Simulation summary

## GaN(0001), with OH on three in four of the top Ga atoms and H2O on the rest, etch step *Ga + *OH + HI(g) → *Ga-I + H2O(g) (HI turning OH into H2O), 1.05 nm² cell
ωB97M-V//r²SCAN+rVV10 results
remark: not checked against measurements; the polar slab has an unscreened field; the surface is metastable, as it has a lower form
ΔE (separated reactants → separated products): -0.67 eV

## CH2NC* → CH2* + CN* on W(110)
RPBE//rev-vdW-DF2 results
remark: not checked against measurements
reaction energy at infinite separation of the adsorbed species: -1.40 eV

## IrCl(CO)2* dissociation into IrCl(CO)* and CO* on the Al/Ir-terminated IrAl(110) surface
r²SCAN+rVV10//rev-vdW-DF2 results
remark: this method puts whole depositions too far uphill
reaction energy at infinite separation of the adsorbed species: -0.74 eV

## O-terminated TiN(111) with 1 ML O on the sites of the next N layer and H on 1/3 of the O atoms, reaction O-H* + Mo(MeCp)(CO)2(NO) → O-Mo(CO)2(NO)* + MeCpH (Mo(MeCp)(CO)2(NO) = dicarbonyl(methylcyclopentadienyl)(nitrosyl)molybdenum), 0.93 nm² periodic slab model
rev-vdW-DF2//r²SCAN+rVV10 results
remark: not checked against measurements
reaction energy between isolated reactants and isolated products: -0.17 eV

## Al(C2H5)3Cl* + Ta(CH3)3Cl* → Ta(C2H5)(CH3)3Cl* + Al(C2H5)2Cl* step on the (110) surface of Al3Ta with Al termination
r²SCAN+rVV10//rev-vdW-DF2 results
remark: this method puts whole depositions too far uphill
reaction energy at infinite separation of the adsorbed species: 0.14 eV

## reaction of adsorbed Ti(CH3)Cl3 with adsorbed AlH2 to give adsorbed Ti(CH3)Cl2 and adsorbed AlH2Cl on Al-terminated γ-TiAl(110)
rev-vdW-DF2 results
remark: this method puts whole depositions too far uphill; a bond is so stretched that an adsorbate may be little more than its pieces
reaction energy at infinite separation of the adsorbed species: 0.00 eV

## reaction Ta((CH3)3CNH)N* → TaN* + (CH3)3CNH* on N-terminated ε-TaN(10-11)
RPBE//rev-vdW-DF2 results
remark: this method puts whole depositions too far uphill
reaction energy at infinite separation of the adsorbed species: -0.08 eV

## reaction of adsorbed IrF6 with adsorbed Si(CH3)3 to form adsorbed IrF5 and SiF(CH3)3 on Ir(111)
RPBE//rev-vdW-DF2 results
remark: this method puts whole depositions too far uphill
reaction energy at infinite separation of the adsorbed species: -1.34 eV

## Cu–ring bond cleavage in adsorbed Cu(cyclo[CH2CH2CHCHCH2CHCHCH]) on Cu(111), giving Cu* and cyclo[CH2CH2CHCHCH2CHCHCH]*
r²SCAN+rVV10//rev-vdW-DF2 results
remark: this method puts whole depositions too far uphill
reaction energy at infinite separation of the adsorbed species: 0.41 eV

## reaction MoH2(EtCp)2* + H* → MoH2(EtCp)* + EtCpH* on Mo(110), EtCpH: 1-ethylcyclopentadiene
rev-vdW-DF2 results
remark: this method puts whole depositions too far uphill
reaction energy at infinite separation of the adsorbed species: 0.32 eV

## decomposition of surface-bound Nb(CO) to Nb* and CO* on Si-terminated NbSi2 (10-12)
optB88-vdW//rev-vdW-DF2 results
remark: this method puts whole depositions too far uphill; the surface itself rearranges
reaction energy at infinite separation of the adsorbed species: 0.51 eV

## splitting of adsorbed cyclo[CH(SiH2)CHCHCHCH] into surface-bound Cp and SiH2 fragments on the RhSi(011) slab terminated by silicon (MnP-type phase, cell edges b < a < c)
RPBE//rev-vdW-DF2 results
remark: not checked against measurements
reaction energy at infinite separation of the adsorbed species: 0.37 eV